Calculated properties

gaseous Ni(CO)(PH3), name: carbonyl(phosphine)nickel; B2GP-PLYP-D3(BJ)//ωB97X-D3(BJ) (remark: not checked against measurements; the double hybrid and the other functionals disagree); adiabatic ionization energy 8.05 eV
gaseous WCp, name: (cyclopentadienyl)tungsten; PBE0-D3(BJ)//ωB97X-D3(BJ) (remark: not checked against measurements; a ground state's spin is unsure; a structure keeps a stray imaginary mode; the ion may have a lower form); adiabatic ionization energy 6.23 eV
gaseous NbF5(C2H4), name: (ethylene)pentafluoroniobium; ωB97M-V//ωB97X-D3(BJ) (remark: not checked against measurements; DFT may falsely share the charge between the ion's pieces); adiabatic ionization energy (the cation is in loosely held pieces) 10.07 eV
gaseous AlMe2(NH2), name: amidodimethylaluminium; CCSD(T)//ωB97X-D3(BJ) (remark: not checked against measurements); adiabatic ionization energy 9.05 eV
gaseous TiF2, name: titanium difluoride; ωB97M-V//ωB97X-D3(BJ) (remark: not checked against measurements); adiabatic ionization energy 7.85 eV; vertical electron affinity 0.98 eV; adiabatic electron affinity 1.07 eV; anion vertical detachment energy 1.15 eV
gaseous SiCl(SMe), name: chloro(methanethiolato)silicon; ωB97M-V//ωB97X-D3(BJ) (remark: not checked against measurements); adiabatic ionization energy 8.79 eV
gaseous GeF3(NMe3), name: trifluoro(trimethylamine)germanium; ωB97M-V//ωB97X-D3(BJ) (remark: not checked against measurements); adiabatic ionization energy 6.33 eV
gaseous CrF5, name: chromium pentafluoride; ωB97M-V//ωB97X-D3(BJ) (remark: not checked against measurements; a ground state's spin is unsure; spin-contaminated); adiabatic ionization energy (the cation is in loosely held pieces) 13.04 eV
gaseous CH3CO, name: acetyl radical; r²SCAN-D4//ωB97X-D3(BJ); adiabatic ionization energy 7.06 eV
gaseous ZrCl4(C2H4), name: tetrachloro(ethylene)zirconium; ωB97M-V//ωB97X-D3(BJ) (remark: not checked against measurements; DFT may falsely share the charge between the ion's pieces); adiabatic ionization energy (the cation is in loosely held pieces) 9.75 eV
gaseous Mo(CO)2(CNMe), name: dicarbonyl(methyl isocyanide)molybdenum; PBE0-D3(BJ)//ωB97X-D3(BJ) (remark: not checked against measurements; a ground state's spin is unsure); adiabatic ionization energy 6.92 eV
gaseous GaCl2Br, name: bromodichlorogallium; r²SCAN-D4//ωB97X-D3(BJ) (remark: not checked against measurements); adiabatic ionization energy 10.65 eV; vertical electron affinity 0.65 eV; adiabatic electron affinity 2.06 eV; anion vertical detachment energy 3.25 eV